Q: What does HSE06 give for a nitrogen substitutional on oxygen neighboring interstitial copper (N_O–Cu_i) in monoclinic HfO2 (charge +1, spin 1/2, on the O site with 3 Hf at a mean 2.08 Å, about C1 symmetry, nucleus: Hf with 7 O at 2.04 to 2.23 Å and 1 Cu at 2.54 Å, 2.54 Å from the atom with the most spin) (remark: hardly checked against measurements for such a metal; the isotropic part lacks core polarization)?
A: The ¹⁷⁷Hf principal hyperfine coupling constant (smallest in magnitude) is -4.81 MHz, the hafnium-177 hyperfine interaction tensor eigenvalue with the middle absolute value is -5.09 MHz and the hafnium-177 hyperfine interaction tensor eigenvalue farthest from zero is -5.85 MHz.

Task: estimate the r2SCAN result for O on As's site next to Si on As's site in zinc-blende GaAs (F-43m) (charge 0, Cs symmetry, local vibrational mode: the 2nd highest of 6).
Answer: harmonic wavenumber ν̃ 402 cm^-1, harmonic frequency calculated in the 64-atom host supercell with one k-point 397 cm^-1 and harmonic frequency with the defect's ²⁸Si replaced by ³⁰Si 391 cm^-1

Q: What does PBEsol give for VN (vanadium nitride) (Fm-3m) (pure shear stress on the (110) plane in the [1-10] direction) (remark: not checked against measurements; in r2SCAN the structure is unstable, or nearly so, even before it's strained; earlier instabilities weren't tested)?
A: The shear strain (engineering) at peak stress is 21 %.

Q: What does r2SCAN+rVV10 give for the polar Pca2₁ phase of Hf0.5Zr0.5O2 with 12.5 cat.% Pr and compensating vacancies on 3.12% of O sites (relaxed lattice parameters and positions (zero stress), one Hf14Zr14Pr4O62 SQS, no configurational averaging)?
A: The effective coordination number of oxygen is 3.3 and the average bond length of O is 2.147 Å.

Task: estimate the r2SCAN on r2SCAN+rVV10 geometries result for the reaction Si-H + CH3OH → Si-OCH3 + H2 of one molecule with one Si-H bond in hydrogenated amorphous silicon carbide (a-SiC:H, 42 at.% H, Si40C44H60 cell) (cleavage of one typical 1.48 Å bond between the attacked Si (bonded to 1 H, 3 C) and H (bonded to 1 Si)) (remark: the same calculation in r2SCAN+rVV10 missed its lab check on reaction energies; the glass is a bond-switching model).
Answer: ΔEr (free gas + empty glass → reacted glass + free gaseous byproduct, < 0 if favorable) 0.36 eV

Q: What does rev-vdW-DF2 give for the reaction Rh(EtCp)(CO)2* → Rh(EtCp)(CO)* + CO* on Rh(111) precovered with 1.3 (EtCp) per nm² (1.57 nm² cell) (remark: this method missed its lab check on clean surfaces' barriers; the clean surface's value is doubtful)?
A: The ΔΔE_TS (covered − clean, each vs. gas phase) is -0.04 eV.

Task: estimate the HSE06 on r2SCAN+rVV10 geometries result for Sc,Mo-codoped polar orthorhombic HfO2 (Pca2₁) with 12.5% Sc and 6.25% Mo on the cation sites (no applied stress, one quasirandom Hf26Sc4Mo2O64 supercell, single-domain homogeneous reversal by way of the T phase (P4_2/nmc)) (remark: not checked against measurements; the tetragonal structure is distorted).
Answer: barrier height for polarization switching 39.5 meV per formula unit

Task: estimate the r2SCAN result for a silver substitutional (AgC) in cubic diamond (C) (total magnetic moment 3 μB for q = 0 and 2 μB for q = -1) (remark: the spin is unsure; such energies were too low in their lab check).
Answer: vertical photoluminescence energy for electron capture at charge 0 1.37 eV, vertical excitation energy from the defect level to the CBM, initial charge state -1 1.60 eV, vertical photoluminescence energy for hole capture at charge -1 2.76 eV and vertical optical ionization energy, hole to the valence band, initial charge state 0 2.99 eV

Task: estimate the r2SCAN on r2SCAN+rVV10 geometries result for an O atom (bonded to C and Hf; O-C 1.41 Å, O-Hf 1.99 Å; one of 2 alike) of intact adsorbed Hf(OiPr)4 on amorphous Al2O3 surface at a coverage of 7.2 OH per nm² (at a coverage of 0.45/nm²) (remark: one small patch, and a learned potential made the glass; the surface is metastable, as it has a lower form).
Answer: Q_Bader of O (ground state) -1.21 e, Bader charge on core-ionised O, counting the hole's positive charge -0.71 e, number of electrons gained by the adsorbate on core-hole formation from Bader analysis, which overestimates the charge transfer 0.11 and initial-state ΔBE(O 1s) range across like atoms (max − min) 0.19 eV

Q: What does r2SCAN give for an extra H atom in amorphous Ru80P20 (mean over cells, without zero-point energy) (remark: this method missed its lab check on diffusion barriers; for H in metallic glasses such barriers are mostly above the measured ones; a learned potential made the glass)?
A: The per-atom permeation barrier relative to gaseous H2 is 0.67 eV and the activation energy for diffusion is 0.66 eV.

Q: What does r2SCAN+rVV10 give for a slab model of the orthorhombic Pca21 ZrO2 (100) surface (free-standing, 6 cation layers) (polar axis c, 1×2 cell, bare, 1 Ca for Zr and 1 O vacancy per 51 Å² cell, dopants in the middle layers) (remark: not checked against measurements; the doped film is only metastable)?
A: The ⟨ECoN⟩ of Ca is 5.7, the average Ca bond length is 2.273 Å, the average net Bader charge per Ca atom is 1.58 e, the separation of the closest Ca–V_O pair is 2.03 Å and the mean change of the bond vectors well away from the dopants is 0.12 Å.

Task: estimate the HSE06 result for a tantalum substitutional on cadmium (TaCd) in zinc-blende CdTe (total magnetic moment 1 μB for q = +2 and 2 μB for q = +1).
Answer: E(2+/1+) - E_VBM 0.48 eV and E_CBM - E(2+/1+) 1.03 eV

Q: What does r2SCAN+rVV10 give for Ga,Sc-codoped polar orthorhombic (Pca2_1) Hf0.5Zr0.5O2 with Ga on 3.12% and Sc on 3.12% of the cation sites and compensating vacancies on 1.56% of the O sites (relaxed lattice parameters and positions (zero stress), one Hf15Zr15GaScO63 SQS, no configurational averaging)?
A: The mean net Bader charge of Zr is 2.68 e.

Task: estimate the ωB97X-D3(BJ) result for the activated complex of the gas-phase reaction in which SiH2Cl2 silylates Ti(CH3)Cl3 to yield Ti(SiHCl2)(CH3)Cl2 and HCl (via the spin-singlet route).
Answer: imaginary frequency ν‡ (absolute value) 426 cm^-1, length of the additional Ti-H bond between the two reactants 2.00 Å, order of the additional titanium-hydrogen bond between the two reacting species from Mayer analysis 0.16, length of the additional C-Si bond between the two reactants 2.57 Å, order of the additional carbon-silicon bond between the two reacting species from Mayer analysis 0.18 and sum of Hirshfeld charges on the atoms of the first reactant -0.01 e

Task: estimate the PBEsol + non-self-consistent spin-orbit coupling on rescaled r2SCAN geometries result for a freestanding 0.79 nm thick membrane with (100) surface orientation, made of intermetallic PtAl2 (Fm-3m) (5-atomic-layer slab, Al termination on both surfaces, 300 K, current ∥ [011]) (remark: not checked against measurements).
Answer: width-normalised ballistic conductance for a chemical potential shift of -0.2 eV 6.13 G₀/nm, width-normalised ballistic conductance for a chemical potential shift of -0.1 eV 6.17 G₀/nm, width-normalised ballistic conductance for a chemical potential shift of +0.1 eV 6.31 G₀/nm and width-normalised ballistic conductance for a chemical potential shift of +0.2 eV 6.13 G₀/nm

Task: estimate the r2SCAN with HSE06 band edges result for Fe on Al's site in InAlP2 (P-4m2) (remark: this method missed its lab check).
Answer: most positive stable charge state 0.00 e

Q: What does r2SCAN on HSE06 geometries give for a carbon substitutional on nitrogen neighboring a nitrogen monovacancy (CN–VN) in hexagonal BN (at the measured lattice, charge +1, spin 1/2, about Cs symmetry, nucleus: N with 3 B at 1.44 to 1.45 Å, 2.58 Å from the atom with the most spin) (remark: in a test radical the isotropic part was over 25% off the all-electron value)?
A: The ¹⁴N isotropic hyperfine coupling constant is 1.56 MHz and the nitrogen-14 anisotropic hyperfine parameter (A∥ − a)/2 is 1.52 MHz.

Q: What does rev-vdW-DF2 give for solid Pb(C14H23)2 (C14H23 has SMILES CC(C)c1cc(C(C)C)c(C(C)C)[cH-]1) (molecular crystal, space group P-1, 1 formula unit per primitive cell) (remark: this method missed its lab check on differences between like compounds; melting and decomposition are ignored; this method overstates metal-organics' vapor pressures, on average over tenfold; a very soft mode may overstate the entropy and pressure; this functional's sublimation energies depend on the pseudopotentials)?
A: The decimal logarithm of the saturated vapour pressure in Pa at 25 °C is -6.4, the decimal logarithm of the saturated vapour pressure in Pa at 125 °C is 0.3, the decimal logarithm of the saturated vapour pressure in Pa at 175 °C is 2.6, the decimal logarithm of the saturated vapour pressure in Pa at 225 °C is 4.3 and the sublimation temperature T_sub at a vapour pressure of 1 mmHg is 437 K.

Task: estimate the r2SCAN result for titanium diffusion by exchange with a vacancy in Ta2AlC (tantalum aluminum carbide) (P63/mmc) (starting from an Ti_Al–V_Al pair, whose minimum-energy arrangement puts Ti on the Ta sublattice).
Answer: magnetic moment of Ti in the lowest-energy state 0 μB, ΔV_rel (ground state) 2.3 Å3 and minimum Ti-C distance in the ground state 2.12 Å

Task: estimate the r2SCAN+rVV10 result for the reaction HCl(g) → Cl(surface) + 1/2 H2(g) on rearranged clean β-Si3N4(0001) + 4.0 Cl(ads) per nm² (1.50 nm^2 surface supercell) (remark: not checked against measurements; a rebuilt layer, which a real surface needn't reach; its edge-sharing tetrahedra may be unusually reactive).
Answer: ΔEr averaged over coverage from 0 to this value -1.56 eV

Q: What does rev-vdW-DF2 give for HI/Ti5Si3(0001) with mixed Si/Ti termination (remark: the program warned about an electronic state; some starts fell apart, so it may be short-lived)?
A: The vibrational zero-point energy change accompanying adsorption is 0.01 eV, the total net Bader charge summed over the adsorbate atoms is -0.29 e, the ΔΦ_ads at an area of 1.44 nm² per adsorbate is -0.22 eV and the highest adsorbate normal-mode frequency (harmonic approximation) is 1423 cm^-1.

Task: estimate the r2SCAN+rVV10 result for Y,V-codoped polar orthorhombic ZrO2 (Pca2₁) with 6.25% Y and 6.25% V on the cation sites (stress-free cell, one SQS of composition Zr28Y2V2O64, uniform +P to -P reversal, polar ↔ spacer layers) (remark: this method missed its lab check; the path passes a structure below both polar states; real films switch at far lower fields).
Answer: ideal coercive field from the steepest point of the switching energy profile, forward 7.6 MV/cm and intrinsic coercive field for backward switching, from the steepest slope of the energy path 4.8 MV/cm

Task: estimate the HSE06 (partly with r2SCAN force constants) + T-matrix and Boltzmann transport result for a zirconium substitutional on indium (ZrIn) in w-InN (1×10²⁰ cm⁻³ of defects in the +1 charge state, neglecting phonon-carrier scattering) (remark: the same calculation in r2SCAN missed its lab check on dopants that give free carriers; the defect's scattering is probably a little low).
Answer: κL (⊥ c, 300 K) 90.3 W/(m·K) and lattice thermal conductivity along the c axis at 300 K 94.9 W/(m·K)

Task: estimate the G0W0@ωB97X-D3(BJ)//ωB97X-D3(BJ) result for gaseous SiCl2(SMe2) (name: dichloro(dimethyl sulfide)silicon).
Answer: binding energy of occupied level 13, counted from the highest, with levels of like energy grouped 16.4 eV and binding energy of occupied level 14, counted from the highest, with levels of like energy grouped 16.8 eV

Q: What does HSE06+D3(BJ)//r2SCAN+rVV10 give for a 2-atom Rh cluster on bare InP(110) (lowest form found, including any reaction with the surface) (remark: the same calculation in r2SCAN+rVV10 missed its lab check; an atom lies within the surface; it reacts with the surface, and a lower structure may well be missing)?
A: The binding energy per atom relative to isolated adatoms (positive = bound) is 0.76 eV.

Task: estimate the r2SCAN+rVV10 result for adsorbed XeF2 on bare Ta(110) (coverage 0.81 per nm², reacted: split into Xe (unbound) and 2 × F (on Ta), 2 Xe-F bonds opened).
Answer: net atomic (Bader) charge on the original adsorbate atoms -1.59 e and work function shift upon adsorption -0.40 eV

Task: estimate the r2SCAN+rVV10 result for the reaction Si-C + H2S → Si-SH + H-C of one molecule with one Si-C bond in amorphous SiOCN with 11% H (modelled as Si40O40N18C10H14) (at one 1.88 Å bond picked as typical, with the attacked Si bonded to 2 O, 1 N and 1 C, and the leaving C to 2 H and 2 Si at angles of 106°, 106° and 129° to the bond, in the product) (remark: the glass is a bond-switching model).
Answer: Bader charge on the attacked Si atom 3.04 e, leaving C Bader charge -0.72 e, AIM charge on the sulfur atom from the reactant molecule -0.58 e and Bader charge on the transferred H atom -0.07 e

Q: What does HSE06 ΔSCF on r2SCAN geometries give for a Ga atom (neighbours O at 1.82, 1.82, 1.85, 2.10 and 2.19 Å; nearest metal Ga at 2.94 Å; 2.52 Å from the defect) at interstitial H (charge +1; as a hydroxyl; nearest metals Ga at 2.5 Å, Ga at 2.5 Å, Ga at 2.6 Å, Ga at 2.8 Å and Ga at 2.8 Å) in Ga2O3 (amorphous) (remark: not checked against measurements; a learned potential made the glass; without the cell's charged background, about 0.2 eV higher per unit of positive charge)?
A: The ΔBE(Ga 2p) relative to the Ga mean in the defect-free film is 0.13 eV.

Q: What does optB88-vdW//rev-vdW-DF2 give for the reaction Al(CH3)2Cl* → Al(CH3)2* + Cl* on Al-terminated RuAl(100) precovered with 2.5 Me-amd per nm² (1.61 nm² cell, Me-amd: N,N'-dimethylacetamidinate) (remark: the same calculation in rev-vdW-DF2 missed its lab check on clean surfaces' barriers; the saddle has no imaginary mode on a rigid slab; the layer rearranges into a higher form than its reference, and a lower one may exist; the clean surface's cell may differ in width)?
A: The ΔΔE_TS (covered − clean, each vs. gas phase) is 0.10 eV.

Task: estimate the r2SCAN+rVV10 result for one Ar atom in amorphous phase of SnO2 (at one cell's bottleneck, in a ring of 5 Sn and 5 O atoms, centred 1.63 Å from the nearest atom of the undisturbed glass, closest contact Ar to O 2.40 Å) (remark: a learned potential made the glass; bonds of the glass change).
Answer: length of the diffusive jump over the energy barrier 5.7 Å, max. net displacement of a matrix atom in the diffusion jump 1.2 Å, hopping barrier for that one jump from its shallower minimum, using coarser settings 0.90 eV and ETS − E(deeper site) for that single hop at coarser settings 3.29 eV

Q: What does r2SCAN+rVV10 give for the short-circuited TiN(111)/wz-Al0.67Sc0.33N(0001)/TiN(111) heterostructure with each electrode terminated by its Ti plane (8 cation planes thick, ordered alloy with zigzag chains of the rarer cation, rock-salt TiN strained to fit the film, single domain, with Ga in place of all the outermost cations at its top interface, polarized away from the top interface, at the interface that the polarization points away from) (remark: not checked against measurements; the electrode is strained by up to 5.6%; an interface reacted)?
A: The distance between the film's outermost cation plane and the first electrode plane is 2.36 Å, the intralayer buckling of the electrode's 1st layer is 0.07 Å, the areal Bader charge density of the nearer half of the electrode is 9.40 e/nm², the Bader atomic charge averaged over the film's outermost N atoms is -1.69 e and the signed distance from the film's outermost cation plane to its outermost nitrogen atom (outward positive) is 0.92 Å.

Task: estimate the r2SCAN result for the 13 non-hydroxyl O atoms (those within 4 Å of the defect) at interstitial H (charge +1; as a hydroxyl; nearest metals Ga at 2.3 Å, Ga at 2.5 Å, Ga at 2.6 Å, Ga at 2.7 Å and Ga at 2.9 Å) in amorphous ternary oxide containing indium and gallium in a mole ratio of 1 to 5 (remark: not checked against measurements; a learned potential made the glass; without the cell's charged background, about 0.2 eV higher per unit of positive charge).
Answer: initial-state contribution to the mean oxygen 1s binding-energy shift from the same atoms in the absence of the defect 0.21 eV